First-principles data

VCo₃Al₂ (space group P4/mmm), cell parameters taken from VCo₃Ga₂
functional: HSEsol
lowest zone-center optical phonon frequency (negative if imaginary): 130.0 cm^-1

BaMgZn2 (space group Amm2)
functional: DFT-HSE06
lowest zone-center optical phonon frequency (negative if imaginary): 60.60 cm^-1

HgSiF₆ (space group R3̄), cell parameters taken from HgGeF₆
functional: DFT-HSE06
lowest zone-center optical phonon frequency (negative if imaginary): 68.13 cm^-1

RhB2 (space group Pmmn)
functional: DFT-PBEsol
lowest zone-center optical phonon frequency (negative if imaginary): 93.28 cm^-1

MgHg4Se4Te (space group I-4m2)
functional: WC
lowest zone-center optical phonon frequency (negative if imaginary): 16.05 cm^-1

WGe₂ (space group I4/mmm)
functional: PET-MAD-S 1.6 (machine-learned potential)
lowest zone-center optical phonon frequency (negative if imaginary): 168.8 cm^-1

Pb₂Cd₂SSe₃ (space group Pm)
functional: DFT-PBEsol
lowest zone-center optical phonon frequency (negative if imaginary): 35.97 cm^-1

BaPbLu₄O₈ (space group Amm2), biaxial ε∥ = -1.5%, (001) plane
functional: DFT-r2SCAN
lowest zone-center optical phonon frequency (negative if imaginary): 19.94 cm^-1
⟨ε∞⟩: 4.570
isotropically averaged refractive index n(λ → ∞): 2.138

D022 NbNi₃
functional: DFT-r2SCAN
lowest zone-center optical phonon frequency (negative if imaginary): 180.8 cm^-1

MgScInAl (space group Pmmm)
functional: DFT-PBEsol
lowest zone-center optical phonon frequency (negative if imaginary): 141.5 cm^-1
EPC constant λ: 0.166
electron mean free path λ (300 K): 19.99 nm

TiRhAl5 (space group P4/mmm)
functional: DFT-r2SCAN
lowest zone-center optical phonon frequency (negative if imaginary): 169.0 cm^-1

Ba2C2Te (space group C2/m)
functional: DFT-r2SCAN
lowest zone-center optical phonon frequency (negative if imaginary): 68.15 cm^-1